DFT results

r²SCAN run on orthorhombic Ni-Au-Zn compound Ni4AuZn3 [Pmma, no. 51] finished: density of states at the Fermi level with spin-orbit coupling = 0.46 per eV per atom
r²SCAN run on rhombohedral Li-Mg-Pd-Sn compound Li2MgPd2Sn2 [R-3m, no. 166] finished: density of states at the Fermi level with spin-orbit coupling = 0.25 per eV per atom
r²SCAN run on trigonal cesium iridium vanadium oxide CsIrV2O8 [P-3, no. 147] finished: density of states at the Fermi level with spin-orbit coupling = 0.13 per eV per atom
r²SCAN run on monoclinic Ni-Rh-Ir compound NiRh4Ir [C2/c, no. 15] finished: density of states at the Fermi level with spin-orbit coupling = 1.25 per eV per atom, E_coh (SOC) = 5.31 eV atom⁻¹
r²SCAN run on ZrPd6Pt2 [P42/mnm] finished: density of states at the Fermi level with spin-orbit coupling = 0.97 per eV per atom
r²SCAN run on C36 ThMg2 [P63/mmc] finished: density of states at the Fermi level with spin-orbit coupling = 0.87 per eV per atom
r²SCAN run on Zr6AuIn [P4/mmm] finished: density of states at the Fermi level with spin-orbit coupling = 0.91 per eV per atom
r²SCAN run on monoclinic La-Co-Ni-Pt compound La8CoNiPt2 [P2/m, no. 10] finished: density of states at the Fermi level with spin-orbit coupling = 0.75 per eV per atom, E_coh (SOC) = 4.62 eV atom⁻¹
r²SCAN run on monoclinic La-Co-Au compound La4CoAu [C2/c, no. 15] finished: density of states at the Fermi level with spin-orbit coupling = 0.97 per eV per atom
r²SCAN run on MnFe3Ir12 [P4/mmm] finished: density of states at the Fermi level with spin-orbit coupling = 0.83 per eV per atom, E_coh (SOC) = 5.99 eV atom⁻¹
r²SCAN run on TiAg3Au12 [P4/mmm] finished: density of states at the Fermi level with spin-orbit coupling = 0.40 per eV per atom
r²SCAN run on Pt3Bi2S2 [C2/m] finished: density of states at the Fermi level with spin-orbit coupling = 0.30 per eV per atom